We ran LDA on a sheet of BiSbSe2Te and found that its valence band maximum below the vacuum level is 5.7 eV.

We ran r2SCAN on a two-dimensional structure of As2SeS2 (+2% biaxial strain in its plane) and found that its valence band maximum below the vacuum level is 6.1 eV.

When a two-dimensional structure of antimony tritelluride (Sb2Te3) (+3% biaxial strain in its plane) is calculated with LDA, the valence band maximum below the vacuum level is 5.4 eV.

We ran r2SCAN on a two-dimensional structure of boron nitride (BN) and found that its valence band maximum below the vacuum level is 6.0 eV.

When a two-dimensional structure of ordered WS1.5Se0.5 is calculated with RPBE (remark: doubtful), the valence band maximum below the vacuum level is 5.6 eV.

When a two-dimensional structure of Au2HgSiS4 is calculated with PBE, the valence band maximum below the vacuum level is 5.5 eV.

When a sheet of Bi2InSbTe6 is calculated with HSE03 (remark: doubtful), the valence band maximum below the vacuum level is 5.5 eV.

When a sheet of Al8Te2Se5S is calculated with PBEsol, the valence band maximum below the vacuum level is 5.6 eV.

When a two-dimensional structure of Ge4NH4I is calculated with PBE (remark: doubtful), the valence band maximum below the vacuum level is 4.5 eV.

When a two-dimensional structure of ordered Sn0.5Ge0.5S0.5Se0.5 (+1% biaxial strain in its plane) is calculated with LDA (remark: doubtful), the valence band maximum below the vacuum level is 5.0 eV.

We ran r2SCAN on a sheet of GeS (+1.5% uniaxial strain along a shortest lattice vector) and found that its valence band maximum below the vacuum level is 5.3 eV.

We ran LDA on a two-dimensional structure of ordered GeSe0.5Te0.5 (+3% biaxial strain in its plane) and found that its valence band maximum below the vacuum level is 4.7 eV.

We ran r2SCAN+D3(BJ) on a sheet of Zn2PBr (-0.75% uniaxial strain along a shortest lattice vector) (remark: doubtful) and found that its valence band maximum below the vacuum level is 4.3 eV.

We ran PBE on a two-dimensional structure of Sc2SbAsSe3Te3 (remark: doubtful) and found that its valence band maximum below the vacuum level is 5.0 eV.

When a two-dimensional structure of bismuth vanadium bromide (BiVBr6) (+1% uniaxial strain along a shortest lattice vector) is calculated with PBEsol, the valence band maximum below the vacuum level is 5.5 eV.

When a sheet of Ga3Te2Se is calculated with r2SCAN+rVV10 (remark: doubtful), the valence band maximum below the vacuum level is 5.5 eV.